[r2SCAN meta-GGA] Mo₂O₈TiV in Cmmm, orthorhombic (remark: not the ground state): density = 5.464 g/cm³, mean distance to the nearest neighbour = 1.951 Å, lattice constant a = 6.575 Å, lattice constant b = 6.756 Å, lattice constant c = 5.729 Å, mean distance from the Mo site to its 6 nearest neighbours = 1.996 Å
[r2SCAN+D3(BJ)] C4H12Pb in Pnma: density = 2.613 g/cm³, mean distance to the nearest neighbour = 1.155 Å, lattice constant a = 13.38 Å, lattice constant b = 7.962 Å, lattice constant c = 6.382 Å, mean distance from the Pb site to its 4 nearest neighbours = 2.244 Å
[HSE06 hybrid DFT] Cl₆HgSi in R3̄, rhombohedral: density = 3.975 g/cm³, mean distance to the nearest neighbour = 2.277 Å, lattice constant a = 6.182 Å, lattice constant c = 16.71 Å, mean distance from the Hg site to its 6 nearest neighbours = 2.719 Å
[r2SCAN meta-GGA] K₄SeTe₃ in Pm, monoclinic: density = 3.705 g/cm³, mean distance to the nearest neighbour = 3.103 Å, lattice constant a = 5.600 Å, lattice constant b = 4.668 Å, lattice constant c = 10.60 Å, β of the conventional cell = 90.58 °